{"compound": "clean W(110)", "system": "tetrakis(dimethylamido)zirconium adsorbed on a full inhibitor layer of butanethiol (bound by BuSH → C4H9S* + ½ H2; 6.1 per nm²), simulation cell cross-section 1.48 nm²", "method": "r²SCAN+rVV10", "smallest separation between an H atom of the molecule and an C atom of an inhibitor [Å]": 2.73, "precursor Zr height above the top non-hydrogen atom of the undisturbed layer [Å]": 4.3, "net Bader charge on the adsorbed molecule [e]": 0.01}
{"compound": "clean Cu(100)", "system": "bis(ethylcyclopentadienyl)ruthenium adsorbed on a full inhibitor layer of aniline (bound by aniline → C6H6N* + ½ H2; 3.9 per nm²), simulation cell cross-section 1.01 nm²", "method": "r²SCAN+rVV10", "remark": "crowded by its periodic images", "smallest separation between an H atom of the molecule and an C atom of an inhibitor [Å]": 2.62, "precursor Ru height above the top non-hydrogen atom of the undisturbed layer [Å]": 1.9, "net Bader charge on the adsorbed molecule [e]": -0.01}